Computed values

At the r²SCAN level, the (101̄) surface plane of low-temperature monoclinic barium bismuthate (space group P2₁/c) (terminated by a half layer of O over O) shows a tensile surface stress averaged over directions of 0.2 N/m.
At the r²SCAN level, the (011) surface plane of NbPS (space group Immm) (terminated by S over P) shows a tensile surface stress averaged over directions of 3.4 N/m.
According to r²SCAN, the (112) surface plane of Ta₃B₄ (space group Immm) (terminated by B over TaB) has a tensile surface stress averaged over directions of 4.5 N/m.
At the r²SCAN level, the (101) surface plane of Ta₂LaLi₂O₇ (space group I4/mmm) (terminated by a half layer of La over O) shows a tensile surface stress averaged over directions of 1.7 N/m.
According to r²SCAN, the (114) surface plane of In₃Rh₄Ti (space group I4/mmm) (terminated by In3Rh4Ti over In3Rh4Ti) has a tensile surface stress averaged over directions of 2.8 N/m.
According to r²SCAN, the (110) surface plane of NiPS (space group P2₁3) (terminated by S over Ni₂PS) has a tensile surface stress averaged over directions of 1.2 N/m.
According to r2SCAN+U, the (001) surface plane of CoCs₂O₃ (space group Cmce) (terminated by CsO over CsO and Co) has a tensile surface stress averaged over directions of 0.4 N/m.
At the r2SCAN+rVV10 level, the (100) surface plane of K₃SbSe₃ (space group P2₁3) (terminated by Se over 2 K) shows a tensile surface stress averaged over directions of 0.3 N/m.